Calculated properties

Within DFT-PBEsol, a (100)-oriented surface of Nb₂Se (space group C2/m) (slab thickness = 20.8 Å) is found to have a workfunction of 3.97 eV.
A (010)-oriented surface of Pd₆NiAl₂ (space group Fmmm) (slab thickness = 10.3 Å) was studied in hybrid DFT (HSE06), where its workfunction equals 4.70 eV.
A (010)-oriented surface of ZrTe₂ (space group C2/m) (slab thickness = 5.8 Å) was studied in r²SCAN+SOC, where its workfunction equals 4.54 eV.
A (110) film of GdCu (about 12 Å thick, with Ag for the outermost Cu) was studied in hybrid DFT (HSE06), where its workfunction equals 3.30 eV.
A (100)-oriented surface of Ta₄Mo₃ (space group C2/m) (slab thickness = 15.2 Å) was studied in vdW-DF3-opt1, where its workfunction equals 4.30 eV.
A (101)-oriented surface of L10 AuCu (space group P4/mmm) (slab thickness = 19.9 Å) was studied in DFT (LDA), where its workfunction equals 5.36 eV.
The (100) surface of La2Rh2Pd (space group P4/mbm) (11.0 Å film) was studied in DFT (r2SCAN), where its workfunction equals 3.05 eV.
Within DFT (r2SCAN), a (100)-oriented surface of ScHfTi₂Sb₂ (space group I4mm) (slab thickness = 7.9 Å) is found to have a workfunction of 3.90 eV.
Within hybrid DFT (HSE06), a sheet of MnNb2S6 (space group C2/m) (2 layers) (remark: not the ground state) is found to have a workfunction of 5.98 eV.
Within DFT (r2SCAN), a (001)-oriented surface of WMo₂O₆ (space group P4₂/mnm) (slab thickness = 8.1 Å) is found to have a workfunction of 3.26 eV.
Within DFT-PBEsol, a (101)-oriented surface of NbSn₂ (space group I4/mcm) (slab thickness = 6.5 Å) (remark: doubtful: the cells may differ in a second way, such as a distortion that only some of them made, so their differences needn't come from the stated change) is found to have a workfunction of 4.36 eV.
Within HISS, a (11-20)-oriented surface of SrCa₃Cu₄ (space group P3m1) (slab thickness = 4.2 Å) is found to have a workfunction of 2.96 eV.